bare C54-phase TiSi2(001), S atom (bonded to 2 Si and 2 Ti of the surface) of adsorbed atomic S, at a coverage of 0.64/nm² by r2SCAN+rVV10 (remark: the thin slab distorts; the surface is metastable, as it has a lower form) => shortest S(adsorbate)–Si(surface) bond length 2.23 Å, maximum S–Si bond distance to the substrate 2.24 Å, shortest S(adsorbate)–Ti(surface) bond length 2.73 Å, maximum S–Ti bond distance to the substrate 2.75 Å, vertical distance above the highest heavy atom of the adsorbate-free surface 1.3 Å
cubic InAl3As4 [P-43m, no. 215], Mo at an interstitial site (Mo_i), ordered alloy, under the most favorable growth conditions for the defect, Δμ_Mo = -0.12 eV relative to the elemental phase by r2SCAN with HSE06 band edges (remark: a lower state may be missing; not checked against measurements) => formation energy at the VBM for charge state +2 1.92 eV, formation energy at the VBM for charge state +1 2.42 eV, formation energy at the VBM for charge state 0 3.48 eV, formation energy (E_F = E_g/2) 3.48 eV
cubic Ta [Im-3m, no. 229], fluorine interstitial at a 71° mixed dislocation with Burgers vector b = 1/2⟨111⟩, 1/2⟨111⟩(110) slip system, dislocation line along ⟨111⟩, one defect every 8.5 Å along the dislocation by RPBE on PBEsol geometries (remark: the same calculation in r2SCAN missed its lab check) => E_b to the dislocation, positive if attractive 0.86 eV
zinc blende GaN co-doped with 8.33% Be and 8.33% Sn on the cation sites, fully relaxed, single Ga40Be4Sn4N48 SQS by r2SCAN+rVV10 (remark: the same calculation in HSE06 missed its lab check) => calculated energy band gap (counting any defect levels) 1.84 eV
Zn_6 on one layer of hexagonal BN (h-BN), unreacted with the surface by rev-vdW-DF2 (remark: the same calculation in r2SCAN+rVV10 missed its lab check; a larger cell may hold a lower, longer shape) => energy of the non-flat (heaped or upright) geometry referenced to the flat-lying geometry -0.16 eV
amorphous indium gallium zinc oxide with an atomic ratio of In:Ga:Zn = 2:1:1, O atom (bonded to 2 In, 1 Ga and 1 Zn; 2.94 Å from the defect) at an O vacancy (charge +2; the missing O was bonded to 2 In, 1 Ga and 1 Zn; nearest metals In at 2.1 Å, Ga at 2.4 Å, In at 2.7 Å, Zn at 2.7 Å and In at 3.5 Å) by r²SCAN (remark: not checked against measurements; a learned potential made the glass; without the cell's charged background, about 0.2 eV higher per unit of positive charge; with the core hole its sign may differ) => initial-state contribution to the O 1s binding energy shift from the average over O atoms in the defect-free film 0.67 eV, initial-state chemical shift of the O 1s XPS binding energy from the same atom's defect-free value 0.28 eV
vapor-phase conversion of RhF6 and SiCl4 into RhClF5 and SiCl3F by exchange of ligands by PW6B95-D3(BJ)//ωB97X-D3(BJ) (remark: not checked against measurements) => transition-state enthalpy at 298 K relative to the separated reactants, quartet path, step 2 of 2 -60.1 kJ/mol
amorphous indium gallium zinc oxide with an atomic ratio of In:Ga:Zn = 2:1:3, O atom (bonded to 2 Ga and 1 Zn; 3.76 Å from the defect) at an O vacancy holding two H (charge 0; as two H on metals; the missing O was bonded to 3 In and 1 Zn; nearest metals In at 2.0 Å, In at 2.1 Å, Zn at 2.5 Å, In at 2.6 Å and Zn at 3.2 Å) by r²SCAN (remark: such values missed their lab check; a learned potential made the glass) => ¹⁷O quadrupolar coupling constant C_Q 4.24 MHz, η_Q 0.78
a-InZnO (In:Zn = 1:2), O atom (of those within 4 Å) whose 1s level changes most at an O vacancy (charge +2) by HSE06 on r2SCAN geometries (remark: such values missed their lab check; a learned potential made the glass; some sites aren't minima in HSE06; some sites include a lasting rearrangement of the glass) => average magnitude of C_Q = e²qQ/h for ¹⁷O across 31 sites 3.29 MHz, ¹⁷O C_Q magnitude (min of 31 sites) 1.35 MHz, upper end of the range of ¹⁷O C_Q magnitudes across 31 sites 5.85 MHz, variability (1 SD) in the magnitude of the ¹⁷O QCC (C_Q) across 31 sites 1.21 MHz, site-averaged magnitude of C_Q for ¹⁷O coordinated to 2 In and 1 Zn (3 sites) 4.16 MHz, site-averaged magnitude of C_Q for ¹⁷O coordinated to 2 In and 2 Zn (8 sites) 3.00 MHz
AlH2F on Al-terminated Ni2Al3(10-11) by detailed balance with unit sticking on optB88-vdW//rev-vdW-DF2 (remark: the same calculation in rev-vdW-DF2 missed its lab check on binding energies) => log10 of the thermal desorption rate constant k_des in s⁻¹ at 200 °C -7.1, log10 of the thermal desorption rate constant k_des in s⁻¹ at 300 °C -2.9, log10 of the thermal desorption rate constant k_des in s⁻¹ at 400 °C 0.0
near-interface Si dangling bond (back bonds to two Si, one O) with S added, HfO2/SiO2 on Si(001), 0.5 Å into the silicon from its lower (001) interface with SiO2 (interface 4) by HSE06 (remark: one site in one model; the site was built around H, so may be tight; a lower structure may be missing; its depth differs with its charge; not checked against measurements) => passivation reaction energy (negative if exothermic) exchanging atoms with orthorhombic S8 (Fermi level at mid-gap of Si) -1.27 eV, ΔE_pass for H2S → H2 passivation (exothermic < 0), E_F at midgap of Si -0.84 eV
amorphous InGaZnO4 with 6.9 OH/nm², band of the bend of OH bonded to two Zn (the lower in wavenumber of 2 such; one mode per cell) at the reacting site before the step O-H* + O-SiH3* → (O)2SiH2* + H2 (earlier: SiH3(NiPr2) binds at O-H and loses NiPr2 as HNiPr2), 1.2 nm² supercell by PBEsol (remark: such values missed their lab check in r2SCAN+rVV10; one small patch, and a learned potential made the glass; less sure, as it couples to atoms that were held) => harmonic wavenumber 733 1/cm
Cl2 (one molecule) on free-standing 1H-MoS2 monolayer with a V_MoS6 defect, bond-broken, chemisorbed state by r2SCAN+rVV10 (remark: one such state, which may not be the lowest) => net spin magnetisation 2 Bohr magnetons
an O dangling bond (backed by one Al) near the interface of amorphous Al2O3 on monolayer WSe2, 1.2 Å into the amorphous Al2O3 from interface 2 by HSE06+D3(BJ) (remark: one site in one model; one charge is only metastable; the defect moves or rebonds away from this site; includes a wider rearrangement of the stack; not converged with the cell's size; this method missed its lab check; includes rebonding) => configuration-coordinate difference ΔQ between the +1 and -1 charge states 10.0 amu^½ Å
low quartz (SiO2), B–P defect pair (B_Si–P_Si), overall spin moment 1 μB when the defect charge is +1, 0 μB when it is 0, metastable arrangement when it is 0 by r²SCAN (remark: from an extrapolated curve; such barriers missed their lab check, and real ones can be far lower) => hole capture barrier E_b (classical, CCD, initial charge state q = 0) 0.10 eV, Marcus barrier for hole capture in charge state 0 0.11 eV
wurtzite BeO, Re substituting for Be (Re_Be), atoms exchanged with reservoirs of the pure elements by rev-vdW-DF2 with HSE06 band edges (remark: not checked against measurements) => formation energy (E_F = E_g/2) 11.44 eV, stable charge state q at midgap E_F 1 e
Al(dmap)I adsorbed on Al-terminated NiAl(100), dmap: 1-dimethylamino-2-propoxide by RPBE//rev-vdW-DF2 (remark: the same calculation in rev-vdW-DF2 missed its lab check; some starts fell apart, so it may be short-lived) => ΔE_f relative to Al(s), CH4(g), H2O(g), NH3(g), HI(g) and H2(g) 2.52 eV
InSb (F-43m) with O on 3.12% of the Sb sites (4.5×10²⁰ cm⁻³), periodic array of neutral dopants, at the undoped r2SCAN+rVV10 lattice, no spin-orbit coupling by r²SCAN (remark: not checked against measurements; its carriers are neither clearly free nor bound) => conduction-band velocity normalised to the undoped value, after correction for supercell folding, at the energy to which one electron per dopant would fill the band 0.84, unfolded CB spectral weight at E_F assuming 1 e⁻ per dopant 67 %, O character of the conduction band at the Fermi level corresponding to one electron per dopant 1.1 %, percentage contribution of the replaced atom to the undoped conduction band, at the level it would fill to if each dopant gave one electron 1.4 %
amorphous Ir72Ta18N10 (a-Ir72Ta18N10), liquid-quenched by PBEsol (remark: a learned potential made the glass) => DOS at the Fermi level 0.78 states/(eV atom)
bare rutile GeO2(110), ordered monolayer of the thiol C6H6S (R-SH → RS* + H*, R = phenyl, H* on a surface anion) by optB88-vdW on rev-vdW-DF2 geometries (remark: not checked against measurements; sensitive to the slab's thickness; a small difference, which magnifies errors) => reaction energy per additional molecule as coverage goes from 2.80 to 3.74 nm⁻² (negative if favourable) -0.2 eV
Al(CH3)3* splitting into Al(CH3)2* and CH3* on the (110) facet of D0₂₃-ZrAl3, Al-terminated by rev-vdW-DF2 (remark: this method puts whole depositions too far uphill) => reaction energy E_rxn, non-interacting separate adsorbates 0.03 eV
4H-SiC, Mg–vacancy defect pair (Mg_Si–Va_C), 4H polytype, charge -1, Cs symmetry, local vibrational mode: the 2nd highest of 3, mostly of atoms other than the defect's Mg, in a phonon gap by r²SCAN (remark: its lab check passed, but had no case like this) => Δν_harm (¹²C→¹³C, one C at 2.12 Å from defect Mg) -5.4 1/cm
amorphous indium gallium zinc oxide with an atomic ratio of In:Ga:Zn = 1:1:4, Zn atom (bonded to 4 O; 3.70 Å from the defect) at an O vacancy (charge 0; the missing O was bonded to 2 Ga and 2 Zn; nearest metals Ga at 1.5 Å, Ga at 1.6 Å, Zn at 2.5 Å, Zn at 2.8 Å and Zn at 3.3 Å) by r²SCAN (remark: such values missed their lab check; a learned potential made the glass; includes a lasting rearrangement of the glass) => ⁶⁷Zn C_Q 14.4 MHz, η_Q 0.22
amorphous Ta2O5 with 4.7 OH per nm², N atom (in C8H24N4Ta; bonded to 2 C and Ta; accepting an H bond from O; one of 4 alike) of the adsorbed product of the step O-H* + Ta(NMe2)5 → O-Ta(NMe2)4* + HNMe2, coverage 0.79 per nm² by PBEsol ΔSCF on r2SCAN+rVV10 geometries (remark: its lab check passed, but had no case like this; one small patch, and a learned potential made the glass; the surface is metastable, as it has a lower form; the product may have lower forms) => binding energy E_b of the nitrogen 1s level with respect to the vacuum level of the surface without adsorbates (calibrated to one measured line) 402.44 eV
wurtzite GaN [P63mc], B on Ga's site next to Fe on Ga's site, charge -1, spin 2, about C1 symmetry, nucleus: Fe with 4 N at 2.04 to 2.08 Å, part of the defect and with the most spin by DD-PBE0 on HSE06 geometries (remark: transition-metal guests' couplings missed their lab check; the orbital term is left out, and may be large) => ⁵⁷Fe isotropic HFC constant -13.9 MHz, axial component T of the ⁵⁷Fe hyperfine tensor (A∥ = a_iso + 2T) -5.34 MHz
B_Si defect near the polar-face SiO2/4H-SiC interface, 1.5 Å into the amorphous SiO2 from interface 2, the C face, (000-1), of 4H-SiC against SiO2, at a site bonded to 1 C + 3 O by HSE06 (remark: one site in one model) => net spin moment, q = -1 0.00 Bohr magnetons, nearest-neighbor distance of the B atom, to O, charge state -1 1.440 Å, IAO charge on the boron atom (q = -1) 0.52 e
hydroxylated m-HfO2(-111) (2.3 terminal OH and 2.3 μ-OH per nm²), band of the bend of CH bonded to two C and Hf (mixed with the C-C stretch of CH bonded to two C and Hf; the 4th highest in wavenumber of 6 such; 4 modes per cell) at the reacting site after the step O-H* + HfCp2Cl2 → O-Hf(C5H5)2Cl* + HCl, 1.3 nm² supercell by r2SCAN+rVV10 (remark: not checked against measurements; the product may have lower forms) => infrared intensity per cell for polarization perpendicular to the surface 13 km/mol
HfS2 (P-3m1) with Re on 4.17% of the Hf sites (6.2×10²⁰ cm⁻³), bulk layered crystal, periodic array of neutral dopants, at the undoped r2SCAN+rVV10 lattice, no spin-orbit coupling by LAK on r2SCAN+rVV10 geometries (remark: not checked against measurements) => ΔE on doping (lowest sublevel of the split CB edge, majority spin) 0.051 eV, lowest majority-spin CBM sublevel spectral weight 75 %, doping-induced shift of the second-lowest sublevel of the split conduction band edge (majority spin) 0.213 eV, spectral weight of the second-lowest level into which the conduction band edge splits, majority spin 9 %
cubic NbC [Fm-3m, no. 225], O at an interstitial site (O_i), O_C plus the kicked-out C atom, p_O2 = 1 bar, competing compounds not considered by r²SCAN (remark: not checked against measurements; the defect's cell may have distorted, which slightly raises its energy) => log10 of the oxygen solubility (atoms per host atom) at 100 °C -21.3, log10 of the oxygen solubility (atoms per host atom) at 400 °C -13.2, log10 of the oxygen solubility (atoms per host atom) at 800 °C -9.3
tetragonal GaAlSb2 [P-4m2, no. 115], Cu at an interstitial site (Cu_i), atomically ordered alloy by r2SCAN+rVV10 with HSE06 band edges + a hydrogenic model with r2SCAN's band mass (remark: a lower state may be missing; spin-orbit coupling matters here, and is left out; not converged with the cell's size; less sure for a partly filled d or f shell) => donor level (+1/0) above E_v 1.08 eV, donor level (+1/0) below E_c 0.01 eV
GaP, O–O defect pair (O_P–O_P), charge +2, atom: O with 3 Ga at 1.98 to 2.03 Å, part of the defect by r²SCAN => net Bader charge on O in the ground state -1.17 e
gas-phase dissociative ionization e⁻ + GaCl2(OiPr) → GaCl2 + OiPr⁺ (rearranged) + 2 e⁻ by CCSD(T)//ωB97X-D3(BJ) (remark: not checked against measurements) => thermodynamic threshold (T = 0 K) 9.60 eV